Simulation summary

With r2SCAN meta-GGA, we obtain for beta-Sn2P2O7 (P-1) a 2p orbital population per O atom (occupied states) of 5.0 and an occupied O 2p band center relative to the valence band maximum of -3.95 eV.
With r2SCAN+U+rVV10, we obtain for trigonal Mg2CoBr6 (#162) a 3d orbital population per Co atom (occupied states) of 7.3, an occupied Co 3d band center relative to the valence band maximum of -3.14 eV, a 4p orbital population per Br atom (occupied states) of 5.6 and an occupied Br 4p band center relative to the valence band maximum of -1.65 eV.
With r2SCAN+rVV10, we obtain for monoclinic Tl5BiS4 (#12) a 3p orbital population per S atom (occupied states) of 4.6 and an occupied S 3p band center relative to the valence band maximum of -2.35 eV.
Calculations on tetragonal Cu9GaAl2 (#123) with r2SCAN meta-GGA yield a 3d orbital population per Cu atom (occupied states) of 9.7, a DOS-weighted average of E − E_F over occupied Cu 3d states of -3.50 eV, a 4s orbital population per Ga atom (occupied states) of 1.4, a DOS-weighted average of E − E_F over occupied Ga 4s states of -7.20 eV, a 4p orbital population per Ga atom (occupied states) of 2.8 and a DOS-weighted average of E − E_F over occupied Ga 4p states of -4.09 eV.
Calculations on monoclinic Ba3In3Ga (#12) with r2SCAN meta-GGA yield a 4s orbital population per Ga atom (occupied states) of 1.2, a DOS-weighted average of E − E_F over occupied Ga 4s states of -6.03 eV, a 4p orbital population per Ga atom (occupied states) of 2.6 and a DOS-weighted average of E − E_F over occupied Ga 4p states of -2.22 eV.
With r2SCAN meta-GGA, we obtain for orthorhombic LaAu3Zn2 (#63) a 5d orbital population per La atom (occupied states) of 2.3, a DOS-weighted average of E − E_F over occupied La 5d states of -2.68 eV, a 4f orbital population per La atom (occupied states) of 0.2, a DOS-weighted average of E − E_F over occupied La 4f states of -2.17 eV, a 5d orbital population per Au atom (occupied states) of 9.7 and a DOS-weighted average of E − E_F over occupied Au 5d states of -4.92 eV.
Calculations on KEu2Si4O10F (P21/c) with r2SCAN meta-GGA yield a 3p orbital population per K atom (occupied states) of 6.0, an occupied K 3p band center relative to the valence band maximum of -16.23 eV, a 5d orbital population per Eu atom (occupied states) of 0.7, an occupied Eu 5d band center relative to the valence band maximum of -7.05 eV, a 4f orbital population per Eu atom (occupied states) of 7.0 and an occupied Eu 4f band center relative to the valence band maximum of -0.15 eV.
With r2SCAN meta-GGA, we obtain for rhombohedral Mn4Fe8GeSi3 (#166) a 4p orbital population per Ge atom (occupied states) of 3.2, a DOS-weighted average of E − E_F over occupied Ge 4p states of -4.67 eV, a 3p orbital population per Si atom (occupied states) of 3.2 and a DOS-weighted average of E − E_F over occupied Si 3p states of -4.64 eV.
With r2SCAN meta-GGA, we obtain for Y6Mg23Sb (Fm-3m) a 4d orbital population per Y atom (occupied states) of 2.6, a DOS-weighted average of E − E_F over occupied Y 4d states of -1.36 eV, a 5s orbital population per Sb atom (occupied states) of 1.5, a DOS-weighted average of E − E_F over occupied Sb 5s states of -9.71 eV, a 5p orbital population per Sb atom (occupied states) of 3.9 and a DOS-weighted average of E − E_F over occupied Sb 5p states of -2.89 eV.
With r2SCAN meta-GGA, we obtain for EuSnSi3O9 (P-6c2) a 5d orbital population per Eu atom (occupied states) of 0.6, an occupied Eu 5d band center relative to the valence band maximum of -6.62 eV, a 4f orbital population per Eu atom (occupied states) of 7.0, an occupied Eu 4f band center relative to the valence band maximum of -0.09 eV, a 5s orbital population per Sn atom (occupied states) of 0.6 and an occupied Sn 5s band center relative to the valence band maximum of -11.16 eV.
Calculations on triclinic BaAlSi5O2N7 (#1) with r2SCAN meta-GGA yield a 2p orbital population per O atom (occupied states) of 5.2, an occupied O 2p band center relative to the valence band maximum of -4.32 eV, a 2p orbital population per N atom (occupied states) of 4.6 and an occupied N 2p band center relative to the valence band maximum of -3.38 eV.
Calculations on monoclinic NaGaH3BP2O10 (#15) with r2SCAN meta-GGA yield a 2p orbital population per B atom (occupied states) of 1.1, an occupied B 2p band center relative to the valence band maximum of -6.24 eV, a 3p orbital population per P atom (occupied states) of 1.1, an occupied P 3p band center relative to the valence band maximum of -5.03 eV, a 2p orbital population per O atom (occupied states) of 5.0 and an occupied O 2p band center relative to the valence band maximum of -2.87 eV.